monoclinic Cl4F2K2V (C2/m) by r2SCAN+U+rVV10 → Néel temperature T_N 1.9 K, mean-field estimate of the ordering temperature 4.5 K, Curie–Weiss temperature -4.6 K, magnon band width 2.3 meV, largest spin-wave velocity 1.8 km s⁻¹
orthorhombic HfMnS5Sr2 (Cmc2_1) by r2SCAN → Néel temperature T_N 43 K, mean-field estimate of the ordering temperature 245 K, Curie–Weiss temperature -249 K, magnon band width 26 meV, largest spin-wave velocity 16 km s⁻¹